r²SCAN run on LuZrPd2 (P4/mmm) finished: volumetric mass density = 10.23 g/cc, energy relative to competing phases = 63 meV atom⁻¹, E_coh per atom = 5.31 eV per atom, DOS at EF = 0.81 per eV per atom
r2SCAN-D4 run on +0.1%-strained InY[Ir(CN)₆]2 finished: bulk modulus B (isotropic strain) = 34.3 GPa, H₂O binding energy = 44.5 kJ mol⁻¹, density (calc.) = 2.38 g/cc
r2SCAN+rVV10 run on KNb(BO3)2 (R-3) finished: ΔEf = -2.71 eV per atom
r2SCAN+rVV10 run on LaCuPb (P63/mmc) finished: ΔEf = -0.52 eV per atom